First-principles data

r2SCAN+rVV10//rev-vdW-DF2 predicts that dissociation of adsorbed AlH₃Br into AlH₃* and Br* on Al-terminated Al₃Ti(110) (remark: this method puts whole depositions too far uphill) has a surface reaction energy ΔE, each adsorbate in its own cell of 0.12 eV. r2SCAN+rVV10 gives the reaction Co(CO)3(NO) → Co(CO)3* + NO* on Cu(111) (clean surface) (0.88 nm² periodic slab model) (remark: not checked against measurements; a structure isn't fully relaxed) a final-state energy with products adsorbed, relative to reactants at infinite separation of -1.34 eV. rev-vdW-DF2 predicts that the dissociation step *CH₂CCCHCH₂CHC → *CCHCH₂CHC + *CH₂C on the (111) facet of Ir (remark: not checked against measurements) has a surface reaction energy ΔE, each adsorbate in its own cell of -0.96 eV. r2SCAN+rVV10 predicts that the reaction O-H* + Mo(NtBu)2(NMe2)2 → O-Mo(NtBu)(NHtBu)(NMe2)2* (Mo(NtBu)2(NMe2)2 = bis(tert-butylimido)bis(dimethylamido)molybdenum) on a-SiO₂ with a surface OH coverage of 4.1 per nm² (1.45 nm² periodic slab model) (remark: not checked against measurements; one patch of a glass that a learned potential made; the reference surface relaxed to a lower form; the slab has a lower form) has a final-state energy with products adsorbed, relative to reactants at infinite separation of -1.75 eV. optB88-vdW//rev-vdW-DF2 predicts that the reaction MoO(OH)* + H* → MoO* + H2O* on Mo(110) (remark: this method puts whole depositions too far uphill) has a surface reaction energy ΔE, each adsorbate in its own cell of 1.62 eV. r2SCAN+rVV10 gives the reaction [C5H4N]* + MoF6 → F* + [C5H4N]MoF5* at a full inhibitor layer of pyridine (bound by pyridine → C5H4N* + ½ H2; 4.7 per nm²) on W(110) (clean surface) (1.48 nm² periodic slab model) (remark: not checked against measurements) a final-state energy with products adsorbed, relative to reactants at infinite separation of -1.28 eV. r2SCAN+rVV10 predicts that the etch step (*N)Si(OH)3 + H2O(g) → *NH + Si(OH)4(g) (H2O breaking the last Si-N back bond; once the site has reacted with 2 H2O) on amorphous Si₃N₄ with NH₂ and NH surface densities of 4.3 and 4.3 nm⁻² (Si site with initial Si-O bond lengths of 1.62, 1.64 and 1.64 Å and Si-N of 1.75 Å, cleavage of the 1.75 Å bond, 1.16 nm² surface cell) (remark: not checked against measurements; its edge-sharing tetrahedra may be unusually reactive; one patch of a glass that a learned potential made; one site of one small amorphous model; the surface is metastable, as it has a lower form) has an energy of reaction for infinitely separated reactants and products of 0.04 eV, a ΔE_rxn from isolated reactants to adsorbed products (before desorption) of -1.15 eV and a desorption energy E_des of the volatile product of 1.19 eV. r2SCAN on r2SCAN+rVV10 geometries gives the reaction Zr-O + HCl → Zr-Cl + H-O of one molecule with one Zr-O bond in non-crystalline ZrO₂ (averaged over 3 representative bonds) (remark: the same calculation in r2SCAN+rVV10 missed its lab check on reaction energies; a learned potential made the glass; the search is unsure in glasses with a metal; many such bonds gave no path; at some sites the attacked bond doesn't fully break; at some sites it includes a lasting rearrangement of the glass) an energy change on reaction, starting from the free gas and the gas-free glass (negative when favoured) of 1.45 eV. r2SCAN+rVV10//rev-vdW-DF2 gives the reaction Ru(cyclo[CCHCHCHCHCH])(chd)* → Ru(chd)* + cyclo[CCHCHCHCHCH]* on Ru(10-15) (chd: 1,3-cyclohexadiene) (remark: this method puts whole depositions too far uphill) a surface reaction energy ΔE, each adsorbate in its own cell of -0.38 eV. RPBE//r2SCAN+rVV10 gives the reaction SiH2CH3* + H* → SiH2* + CH4(g) (elimination from an adsorbed fragment; the group's CH3 leaves with the other site's H) at two neighbouring atoms of a step's edge (Si-SiH2CH3 and Si-H) on Si(001)-(2×1):H surface with SB steps of the nonrebonded type, bare only at the reaction site (4.73 nm² simulation cell) (remark: not checked against measurements; the path's product lies well above the lowest) a reaction energy with products at infinite separation of 1.73 eV, a ΔE_rxn (adsorbed products, before desorption) of 1.80 eV and a desorption energy E_des (gaseous product) of -0.07 eV. r2SCAN+rVV10//rev-vdW-DF2 predicts that adsorbed RuH₂(PF₃)₄ + adsorbed H → adsorbed RuH(PF₃)₄ + adsorbed H₂ on Ru/Si-terminated CsCl-type RuSi(110) (remark: this method puts whole depositions too far uphill) has a surface reaction energy ΔE, each adsorbate in its own cell of -0.10 eV. r2SCAN+rVV10 predicts that the reaction BuPO3H2 → O2P(OH)Bu* + H* (by O-H scission; BuPO3H2 = butylphosphonic acid) on clean C54-TiSi₂(001) surface (1.57 nm² periodic slab model) (remark: not checked against measurements; other bonds change too; the slab has a lower form) has a final-state energy with products adsorbed, relative to reactants at infinite separation of -2.49 eV. optB88-vdW//rev-vdW-DF2 predicts that the reaction TiH(NH)* → Ti(NH)* + H* on N/Ti-terminated TiN(100) (remark: this method puts whole depositions too far uphill) has a surface reaction energy ΔE, each adsorbate in its own cell of 1.17 eV. r2SCAN+rVV10//rev-vdW-DF2 gives the reaction Cu(P(CH3)3)(Cp)* → Cu(P(CH3)3)* + (Cp)* on Al-terminated θ-CuAl2(001) (remark: this method puts whole depositions too far uphill) a surface reaction energy ΔE, each adsorbate in its own cell of -0.95 eV. rev-vdW-DF2//r2SCAN+rVV10 gives the ligand transfer O* + Hhfac → O-H* + hfac*, which hands hfac to a top Cu atom (originally bonded to 1 O) on bare Cu2O(111) (1.24 nm² cell) (remark: not checked against measurements) an energy of the product relative to the separated reactants of -1.18 eV and a reaction energy (from the separated reactants to the product, in the surface's lowest form found) of -1.22 eV. optB88-vdW//rev-vdW-DF2 predicts that the reaction SiH2OC(CH3)(CHC(CH3)(O))* → acac* + SiH2* on Co/Si-terminated CoSi(100) (acac: acetylacetonate) (remark: not checked against measurements) has a surface reaction energy ΔE, each adsorbate in its own cell of 0.65 eV. r2SCAN+rVV10//rev-vdW-DF2 predicts that H₂O* dissociation to OH* and H* on NiSi(010) with mixed Ni/Si termination (indexed with b < a < c) (remark: not checked against measurements) has a surface reaction energy ΔE, each adsorbate in its own cell of -1.22 eV. r2SCAN+rVV10//rev-vdW-DF2 predicts that AlHI₂(ads) → AlHI(ads) + I(ads) on NiAl(110) with mixed Al/Ni termination (remark: this method puts whole depositions too far uphill) has a surface reaction energy ΔE, each adsorbate in its own cell of -0.19 eV. rev-vdW-DF2//r2SCAN+rVV10 predicts that the etch step *RhCl2 + *Cl → RhCl3(g) (the Rh is an adatom, and takes Cl from the terrace) on Cl-covered Rh(111) (4.0 Cl atoms per nm² on the terrace) (in-plane supercell area: 0.99 nm2) (remark: not checked against measurements; its electronic state is in doubt; r2SCAN+rVV10's magnetism here may be an artefact; the open-shell product is less sure) has a ΔE_rxn (to separated products) of 4.81 eV, a desorption energy of the product molecule of 4.61 eV and a product desorption energy, starting from its lowest-energy adsorption mode found of 4.85 eV. ωB97M-V//r2SCAN+rVV10 gives the reaction aniline → NHPh* + H* (by N-H scission) on bare amorphous Al2O3 (1.11 nm² cell) (remark: not checked against measurements; one patch of a glass that a learned potential made) a final-state energy with products adsorbed, relative to reactants at infinite separation of -1.82 eV. RPBE//rev-vdW-DF2 predicts that the surface reaction CNH₂_ads → NH₂_ads + C_ads on Si-terminated WSi₂(112) in the tetragonal phase (remark: not checked against measurements; the surface itself rearranges) has a surface reaction energy ΔE, each adsorbate in its own cell of -0.53 eV. rev-vdW-DF2//r2SCAN+rVV10 gives the reaction O-H* + HfCp2Me2 → O-Hf(C5H5)Me2* + CpH (HfCp2Me2 = bis(cyclopentadienyl)dimethylhafnium) at a full inhibitor layer of bis(dimethylamino)dimethylsilane (bound by SiMe2(NMe2)2 + H* → SiC4H12N* + C2H7N; 1.7 per nm²), less one molecule per cell, on a-HfO₂ with a surface OH coverage of 6.7 per nm² (1.19 nm² periodic slab model) (remark: not checked against measurements; one patch of a glass that a learned potential made) a reaction energy including product desorption, relative to the separated reactants of -0.30 eV. ωB97M-V//r2SCAN+rVV10 gives the reaction Cl* + Ge2H6 → H* + GeH2(GeH3)Cl on Si₀.₅Ge₀.₅(100)-(2×1):Cl (1 Cl per dimer atom) (1.22 nm² periodic slab model) (remark: not checked against measurements; one random arrangement of the alloy) a final-state energy with products adsorbed, relative to reactants at infinite separation of -0.17 eV, a reaction energy including product desorption, relative to the separated reactants of 0.22 eV and a desorption energy E_des of the gas-phase product of 0.38 eV. optB88-vdW//rev-vdW-DF2 gives dissociation of adsorbed SiClF₂ into SiF₂* and Cl* on Si-terminated Mo₃Si(110) (remark: not checked against measurements) a surface reaction energy ΔE, each adsorbate in its own cell of 0.38 eV.